Computed values

| Crystal | Symmetry | Functional | Result |
|---|---|---|---|
| ZrTaVSi6 | P2, No. 3 | SCAN | volume 14 Å³ per atom |
| Y2LuAlS6 | R3, No. 146 | GGA-PBEsol | elastic constant C13 55.24 GPa; elastic constant C33 97.93 GPa; elastic constant C44 34.16 GPa; Poisson's ratio (Hill average) 0.335; longitudinal speed of sound in a polycrystal 5.203 km/s; transverse speed of sound in a polycrystal 2.594 km/s |
| Na2LiP | P63/mmc | r²SCAN | hole mass (harmonic mean over directions) 0.753 m_e |
| Y2RuAl | P4/mmm, No. 123 | HSE | theoretical band gap 0.0 eV |